Computed values

According to GGA-PBEsol, a 2D form of lead selenide (+0.5% uniaxial strain in its plane, at right angles to a shortest lattice vector) has an E_vac − E_VBM of 4.41 eV.
At the HSE level, a 2D form of GST124 (+1% uniaxial strain along a shortest lattice vector) (remark: doubtful: the step to a band edge, which was taken from another method's bands, may not hold here) shows an E_vac − E_VBM of 4.74 eV.
At the LAK level, a 2D form of Pb₂SSe (remark: doubtful) shows an E_vac − E_VBM of 4.74 eV.
According to r2SCAN+rVV10, a 2D form of GeSe₈SiSn₂ (+1.2% biaxial strain in its plane) has an E_vac − E_VBM of 6.19 eV.